Simulation summary

Calculations on the V_Ta (q = 0) defect in Ta2 Zr1 in Fd3̄m (calculated in a cell of 24 atoms) with HSE03 yield a density of states within about 0.4 eV of the Fermi energy of 1.226 states/eV per atom.
With PBEsol+DMFT, we obtain for Ir3 La2 Mn1 Si4 in P4̄m2 a highest long-lived on-site d-electron moment in the paramagnetic (PM) phase of 2.913 Bohr magnetons and a maximum short-time (τ = 0) d-shell moment of 3.224 Bohr magnetons.